{"compound": "gas-phase reaction Pt(triaz)2 → Pt(triaz) + triaz", "system": "triaz: 1,3-diisopropyltriazenido", "method": "PBE0-D3(BJ)", "Pt-N distance to the leaving ligand in the reactant [Å]": 2.026, "total Wiberg-Mayer bond order to the leaving ligand": 1.00, "Bader charge on the leaving ligand in the reactant [e]": -0.39, "electronic dissociation energy to unrelaxed fragments [kJ/mol]": 503}